According to r2SCAN+rVV10, the reaction [C6H12BO2]* + HfCl4 → Cl* + [C6H12BO2]HfCl3* at a full inhibitor layer of pinacolborane (bound by HBpin → BC6H12O2* + ½ H2; 2.7 per nm²) on bare Cu(111) (1.48 nm² cell) has a Bader charge of the reacting Cu atom at the transition state of 0.12 e, a Bader charge of the reacting O atom at the transition state of -1.34 e, a Bader charge of the reacting Hf atom at the transition state of 2.32 e and a Bader charge of the reacting Cl atom at the transition state of -0.62 e.
According to r2SCAN+rVV10, the reaction C8H10N* + H2O → PhNMe2 + OH* at a full inhibitor layer of N,N-dimethylaniline (bound by PhNMe2 → C8H10N* + ½ H2; 2.0 per nm²) on W(110) (clean surface) (surface cell area 1.48 nm²) (remark: this method missed its lab check on layers' densities and losses; a higher saddle may lie on the way; a lower path may exist) has an activation barrier (from the adsorbed state) of 1.33 eV and a transition-state energy (relative to the separated reactants) of 1.07 eV.
According to HSE06-D3(BJ)//r2SCAN+rVV10, H2 adsorbed on AlN(0001), with NH2 on three in four of the top Al atoms and NH3 on the rest, carrying the product of N-H* + Ru(EtCp)(NC4H4) → N-Ru(EtCp)* + pyrrole (surface cell area 1.00 nm²) (remark: not checked against measurements; the polar slab has an unscreened field; the precursor's own reaction is doubtful) has a molecular adsorption energy (negative if bound) of -0.09 eV.
According to transition-state theory on r2SCAN+rVV10, the reaction Ru(acac)(CO)2* + H2 → RuH(CO)2* + Hacac on amorphous Ta2O5 with 4.7 OH per nm², carrying the product of O-H* + Ru(acac)2(CO)2 → O-Ru(acac)(CO)2* + Hacac (1.27 nm² surface unit cell, gas-phase pressure of 10 Pa) (remark: not checked against measurements; a lower path may exist; one patch of a glass that a learned potential made; the precursor's own reaction is doubtful; the reference surface relaxed to a lower form; the slab has a lower form) has a Arrhenius activation energy of the reaction from the adsorbed state (250 °C) of 1.67 eV, a log10 of the prefactor of the reaction from the adsorbed state in s⁻¹ (250 °C) of 10.6, a log10 of the rate constant of the reaction from the adsorbed state in s⁻¹ (250 °C) of -5.5, a log10 of the reverse rate constant in s⁻¹ (250 °C) of 0.9 and a log10 of the reaction probability per collision (250 °C) of -18.0.
According to optB88-vdW//r2SCAN+rVV10, the reaction O-H* + HfCl4 → O-HfCl3* + HCl at a full inhibitor layer of butyltrihydroxysilane (bound by Si(nBu)(OH)3 + OH* → SiC4H11O3* + H2O; 4.2 per nm²) on amorphous HfO2 with 6.7 OH per nm² (1.19 nm² cell) (remark: not checked against measurements; one patch of a glass that a learned potential made; other bonds change too; the reference layer relaxed to a lower form) has a reaction energy (from the separated reactants to the separated products) of 0.28 eV.
According to transition-state theory on optB88-vdW//r2SCAN+rVV10, MoCl5 adsorbed on a full inhibitor layer of ethanol (bound by EtOH → C2H5O* + ½ H2; 5.4 per nm²), less one molecule per cell, on Co(0001) (clean surface) (1.47 nm² surface unit cell, gas-phase pressure of 10 Pa) (remark: not checked against measurements; the reference layer relaxed to a lower form; with estimated vibrations) has a log10 of the equilibrium fractional coverage by the intact molecule, ignoring reactions (400 °C) of 0.0.
At the transition-state theory on optB88-vdW//r2SCAN+rVV10 level, the reaction [C6H6O3P]* + Ru(tmm)(CO)3 → [C6H6O3P]Ru(tmm)(CO)2* + CO (Ru(tmm)(CO)3 = tricarbonyl(trimethylenemethane)ruthenium) at a full inhibitor layer of phenylphosphonic acid (bound by PhPO3H2 → PC6H6O3* + ½ H2; 4.5 per nm²) on clean TiN (100) facet (1.78 nm² surface unit cell, gas-phase pressure of 10 Pa) (remark: not checked against measurements; from a constrained structure, not a true saddle; its electronic state is in doubt; with estimated vibrations) shows a log10 of the rate constant of the reaction from the adsorbed state in s⁻¹ (250 °C) of -42.4.
According to transition-state theory on r2SCAN+rVV10, the reaction Ru(dmbd)(CO)3 → Ru(dmbd)(CO)2* + CO* (Ru(dmbd)(CO)3 = tricarbonyl(2,3-dimethylbutadiene)ruthenium) on clean NiSi(010) (Pnma setting, b the shortest axis) (1.13 nm² surface unit cell, gas-phase pressure of 10 Pa) (remark: this method missed its lab check on sticking probabilities; a lower, reacted state exists; includes a rearrangement of the surface; the slab has a lower form) has a Arrhenius activation energy of the reaction from the adsorbed state (250 °C) of 0.53 eV, a log10 of the prefactor of the reaction from the adsorbed state in s⁻¹ (250 °C) of 15.4, a log10 of the rate constant of the reaction from the adsorbed state in s⁻¹ (250 °C) of 10.3 and a log10 of the forward rate per site in s⁻¹, ignoring the reverse reaction (250 °C) of 4.1.